Computed values

r2SCAN+rVV10 predicts that the band of the O-C stretch of CH3 bonded to O (the 3rd highest in wavenumber of 3 such; one mode per cell) at the reacting site before the step O-Hf(OMe)3* + H2O → O-Hf(OH)(OMe)2* + MeOH (earlier: Hf(OMe)4 monomer binds at O-H and loses OMe as MeOH) on OH-terminated α-cristobalite SiO₂(101) with 4.9 single Si-OH groups per nm² (supercell cross-section 1.6 nm²) (remark: not checked against measurements) has an absolute IR intensity A per cell (E-field perpendicular to the surface) of 1.9 km/mol.